DFT results

cyclo[CCCHCHCHCH]* + O* → cyclo[CCCCHCHCH]* + OH* on Rh(100) | harmonic transition-state theory on r2SCAN+rVV10//rev-vdW-DF2 (remark: the same calculation in rev-vdW-DF2 missed its lab check on barriers) | log₁₀(k1/s⁻¹), forward step, per site with θ = 1 for each adsorbed reactant, T = 200 °C: -0.1 | log₁₀(k1/s⁻¹), forward step, per site with θ = 1 for each adsorbed reactant, T = 300 °C: 2.1 | log₁₀(k1/s⁻¹), forward step, per site with θ = 1 for each adsorbed reactant, T = 400 °C: 3.7 | base-10 logarithm of the per-site reverse rate constant in s⁻¹ at 300 °C and unit coverages: 12.2
CH₃CH₂I* → CH₃CHI* + H* on Ir(111) precovered with 1.9 hfac nm⁻², 1.61 nm² cell, hfac: hexafluoroacetylacetonate | harmonic transition-state theory on rev-vdW-DF2 (remark: this method missed its lab check on clean surfaces' barriers) | log10 of the forward rate constant in s⁻¹ at 200 °C: 5.0 | log10 of the forward rate constant in s⁻¹ at 300 °C: 6.2 | log10 of the forward rate constant in s⁻¹ at 400 °C: 7.1 | base-10 logarithm of the per-site reverse rate constant in s⁻¹ at 300 °C and unit coverages: 7.7
the reaction Cu(Cp)* + H* → Cu* + CpH* on Al/Cu-terminated θ-CuAl2(101) | harmonic transition-state theory on RPBE//rev-vdW-DF2 (remark: the saddle is only one stage's, and another may be higher; DFT didn't follow the whole path) | log₁₀(k1/s⁻¹), forward step, per site with θ = 1 for each adsorbed reactant, T = 200 °C: 4.9 | log₁₀(k1/s⁻¹), forward step, per site with θ = 1 for each adsorbed reactant, T = 300 °C: 6.4 | log₁₀(k1/s⁻¹), forward step, per site with θ = 1 for each adsorbed reactant, T = 400 °C: 7.4 | base-10 logarithm of the per-site reverse rate constant in s⁻¹ at 300 °C and unit coverages: 12.2
the reaction MoBr4* + H* → MoBr3* + HBr* on Si-terminated hexagonal MoSi2(10-11) | harmonic transition-state theory on rev-vdW-DF2 (remark: this method missed its lab check on barriers; the surface itself rearranges; only an estimate, as no saddle converged; further bonds break past the saddle) | log₁₀(k1/s⁻¹), forward step, per site with θ = 1 for each adsorbed reactant, T = 200 °C: -2.6 | log₁₀(k1/s⁻¹), forward step, per site with θ = 1 for each adsorbed reactant, T = 300 °C: 0.4 | log₁₀(k1/s⁻¹), forward step, per site with θ = 1 for each adsorbed reactant, T = 400 °C: 2.5 | base-10 logarithm of the per-site reverse rate constant in s⁻¹ at 300 °C and unit coverages: 8.2
CH₃CH₂I* dissociation to CH₃CHI* + H* on CO/Ru(0001) with 9.8 CO species/nm², slab cell with a surface area of 1.02 nm² | harmonic transition-state theory on rev-vdW-DF2 (remark: this method missed its lab check on clean surfaces' barriers; further bonds break past the saddle) | log10 of the forward rate constant in s⁻¹ at 200 °C: 1.0 | log10 of the forward rate constant in s⁻¹ at 300 °C: 2.9 | log10 of the forward rate constant in s⁻¹ at 400 °C: 4.3
reaction Al(CH₃)₂Cl* + NiCl₂* → Al(CH₃)₂Cl₂* + NiCl* on the Al-terminated NiAl(100) surface | harmonic transition-state theory on r2SCAN+rVV10//rev-vdW-DF2 (remark: the same calculation in rev-vdW-DF2 missed its lab check on barriers; only an estimate, as no saddle converged; further bonds break past the saddle) | log₁₀(k1/s⁻¹), forward step, per site with θ = 1 for each adsorbed reactant, T = 200 °C: 8.6 | log₁₀(k1/s⁻¹), forward step, per site with θ = 1 for each adsorbed reactant, T = 300 °C: 9.6 | log₁₀(k1/s⁻¹), forward step, per site with θ = 1 for each adsorbed reactant, T = 400 °C: 10.3 | base-10 logarithm of the per-site reverse rate constant in s⁻¹ at 300 °C and unit coverages: 13.1
the reaction Mo(PhEt)2* → Mo(cyclo[C(CHCH3)CHCHCHCHCH])(PhEt)* + H* on Mo(321) precovered with 9.0 NH per nm², 1.67 nm² cell, PhEt: ethylbenzene | harmonic transition-state theory on r2SCAN+rVV10//rev-vdW-DF2 (remark: the same calculation in rev-vdW-DF2 missed its lab check on clean surfaces' barriers; the layer rearranges into a higher form than its reference, and a lower one may exist; the search may have missed a lower arrangement of the layer; may be too fast, as any rise to the separated fragments isn't counted) | log10 of the forward rate constant in s⁻¹ at 200 °C: 2.2 | log10 of the forward rate constant in s⁻¹ at 300 °C: 3.8 | log10 of the forward rate constant in s⁻¹ at 400 °C: 4.9 | common logarithm of the reaction probability per surface collision from the gas phase at 300 °C, layer blocking not included: -7.0
reaction AlH(N(CH3)2)2* → Al(N(CH3)2)2* + H* on Al-terminated D023-ZrAl3(110) | harmonic transition-state theory on optB88-vdW//rev-vdW-DF2 (remark: the same calculation in rev-vdW-DF2 missed its lab check on barriers) | log10 of the forward rate constant in s⁻¹ at 200 °C: 9.8 | log10 of the forward rate constant in s⁻¹ at 300 °C: 10.5 | log10 of the forward rate constant in s⁻¹ at 400 °C: 11.0 | base-10 logarithm of the per-site reverse rate constant in s⁻¹ at 300 °C and unit coverages: 11.7 | log10 of the reactive sticking probability at 300 °C: 0.0
reaction MoO2Br2* + Si* → MoO2Br* + SiBr* on Si-terminated Mo3Si(110) precovered with 11.8 O per nm², slab cell with a surface area of 1.35 nm² | harmonic transition-state theory on RPBE//rev-vdW-DF2 (remark: the surface itself rearranges; the layer rearranges into a higher form than its reference, and a lower one may exist; the layer has a lower arrangement that the search missed; the barrier may be too low, as DFT didn't follow the whole path; DFT didn't follow the whole path) | log₁₀(k1/s⁻¹), forward step, per site with θ = 1 for each adsorbed reactant, T = 200 °C: -2.5 | log₁₀(k1/s⁻¹), forward step, per site with θ = 1 for each adsorbed reactant, T = 300 °C: 0.3 | log₁₀(k1/s⁻¹), forward step, per site with θ = 1 for each adsorbed reactant, T = 400 °C: 2.2
reaction C6H6* → cyclo[CCHCHCHCHCH]* + H* on Ru/Si-terminated CsCl-type RuSi(110) precovered with 14.4 Si per nm², slab cell with a surface area of 0.97 nm² | harmonic transition-state theory on rev-vdW-DF2 (remark: this method missed its lab check on clean surfaces' barriers) | log10 of the forward rate constant in s⁻¹ at 200 °C: -0.8 | log10 of the forward rate constant in s⁻¹ at 300 °C: 1.4 | log10 of the forward rate constant in s⁻¹ at 400 °C: 3.0 | log10 of the reactive sticking probability at 300 °C: -9.5
the reaction Si2Cl6* → SiCl2SiCl3* + Cl* on Si-terminated NiSi2(111) precovered with 5.2 CO per nm², 1.15 nm² cell | harmonic transition-state theory on optB88-vdW//rev-vdW-DF2 (remark: the same calculation in rev-vdW-DF2 missed its lab check on clean surfaces' barriers; the surface itself rearranges; may be too fast, as any rise to the separated fragments isn't counted) | log10 of the forward rate constant in s⁻¹ at 200 °C: 2.6 | log10 of the forward rate constant in s⁻¹ at 300 °C: 4.2 | log10 of the forward rate constant in s⁻¹ at 400 °C: 5.3 | common logarithm of the reaction probability per surface collision from the gas phase at 300 °C, layer blocking not included: -5.8
the reaction CNH* → NH* + C* on Pt(111) | harmonic transition-state theory on RPBE//rev-vdW-DF2 (remark: the saddle has no imaginary mode on a rigid slab; a much lower path may exist) | log10 of the forward rate constant in s⁻¹ at 200 °C: -14.2 | log10 of the forward rate constant in s⁻¹ at 300 °C: -9.7 | log10 of the forward rate constant in s⁻¹ at 400 °C: -6.6 | base-10 logarithm of the per-site reverse rate constant in s⁻¹ at 300 °C and unit coverages: -4.0